First-principles data

With PBEsol, we obtain for Ga3Al2AsSb4 [Imm2] a theoretical E<sub>gap</sub> of 0.28 eV.